First-principles data

Within DFT (PBEsol), MnP-type NiSi [Pnma] (at 3 GPa) is found to have a mean density of states in a window of roughly ±0.2 eV centred on E_F of 0.249 states/eV per atom.
Within DFT (PBEsol), Pt3In5Al [P3m1] is found to have a mean density of states in a window of roughly ±0.2 eV centred on E_F of 0.375 states/eV per atom.
Within r2SCAN+rVV10, Heusler TmAg2In is found to have a mean density of states in a window of roughly ±0.2 eV centred on E_F of 2.307 states/eV per atom, an average Fermi velocity of 1.481 10⁵ m/s, a spin polarization ratio near the Fermi energy of -83.68 % and a largest single-site spin moment (m_max) of 1.562 μ_B.
A 2D sheet of VSnS4 (uniaxially strained in-plane by -1%, normal to a shortest lattice vector) was studied in DFT (PBE), where its mean density of states in a window of roughly ±0.2 eV centred on E_F equals 0.411 states/eV per atom, its spin polarization ratio near the Fermi energy equals 65.08 % and its largest single-site spin moment (m_max) equals 0.754 μ_B.
Within DFT (r2SCAN), NbW2Mo3 [Cmm2] (-1.5% biaxial strain in the (010) plane) is found to have a mean density of states in a window of roughly ±0.2 eV centred on E_F of 0.455 states/eV per atom, an E_strain of 11.55 meV/atom and an average in-plane stress (tensile positive) of -7.708 GPa.
Within DFT (PBE), SnTiSSe3 [P3m1] (lattice fixed to that of SnGeSSe3) is found to have a mean density of states in a window of roughly ±0.2 eV centred on E_F of 0.099 states/eV per atom.
Within DFT (PBEsol), WV3C4 [P-3m1] (lattice fixed to that of WV3N4) is found to have a mean density of states in a window of roughly ±0.2 eV centred on E_F of 0.826 states/eV per atom.
cubic NbN was studied in DFT (LDA), where its mean density of states in a window of roughly ±0.2 eV centred on E_F equals 0.449 states/eV per atom, its average Fermi velocity equals 8.740 10⁵ m/s and its energy relative to the WC-type phase equals 192.7 meV/atom.
NaRhO2 [R-3m] was studied in DFT (PBEsol) (remark: doubtful), where its mean density of states in a window of roughly ±0.2 eV centred on E_F equals 0.228 states/eV per atom.
HfWN2 [P-3m1] was studied in DFT (PBE), where its mean density of states in a window of roughly ±0.2 eV centred on E_F equals 0.218 states/eV per atom and its average Fermi velocity equals 4.201 10⁵ m/s.
Within DFT (PBE), NiInSi [I4mm] is found to have a mean density of states in a window of roughly ±0.2 eV centred on E_F of 0.538 states/eV per atom and an average Fermi velocity of 7.777 10⁵ m/s.
Mn2Co2N [Cmmm] was studied in DFT (PBEsol), where its mean density of states in a window of roughly ±0.2 eV centred on E_F equals 0.740 states/eV per atom, its spin polarization ratio near the Fermi energy equals 22.62 % and its largest single-site spin moment (m_max) equals 2.522 μ_B.